Computed values

## orthorhombic ZnGeN₂(010) on cubic pyrochlore Ca₂Ta₂O₇(100)
r2SCAN+rVV10 with HSE06 band edges results
VBO (ZnGeN₂ relative to Ca₂Ta₂O₇): -0.25 eV
CBO (ZnGeN₂ relative to Ca₂Ta₂O₇): -0.70 eV

## tetragonal CdZnTe₂(100) [zincblende (110)] on cubic CdSe(110)
r2SCAN+rVV10 results
remark: not checked against measurements
VBO (CdZnTe₂ relative to CdSe): 0.74 eV
CBO (CdZnTe₂ relative to CdSe): 0.94 eV

## tetragonal YPO₄(110) on rhombohedral CaPtF₆(01-12)
r2SCAN+rVV10 with HSE06 band edges results
VBO (YPO₄ relative to CaPtF₆): 0.08 eV
CBO (YPO₄ relative to CaPtF₆): 3.30 eV

## rhombohedral KLaO₂(0001) on rhombohedral AgInO₂(11-20)
r2SCAN+rVV10 with HSE06 band edges results
VBO (KLaO₂ relative to AgInO₂): 0.87 eV
CBO (KLaO₂ relative to AgInO₂): 4.38 eV

## SnSe(010) (Cmcm) on tetragonal K₂UO₄(001)
r2SCAN+rVV10 with HSE06 band edges results
VBO (SnSe relative to K₂UO₄): 1.43 eV
CBO (SnSe relative to K₂UO₄): -1.36 eV

## P3121 Te(10-10) on P4/nmm BiOF(001)
r2SCAN+rVV10 with HSE06 band edges results
VBO (Te relative to BiOF): 2.52 eV

## cubic GaSb(110) on B3 AlSb(110)
r2SCAN+rVV10 with HSE06 band edges results
VBO (GaSb relative to AlSb): 0.52 eV
experiment: the interface of GaSb with AlSb: valence band offset = 0.42 eV (in size, AlSb grown on GaSb)

## P213 RuSi(100) on P-3m1 SnSe2(0001)
r2SCAN+rVV10 with HSE06 band edges results
VBO (RuSi relative to SnSe₂): 0.79 eV
CBO (RuSi relative to SnSe₂): 0.22 eV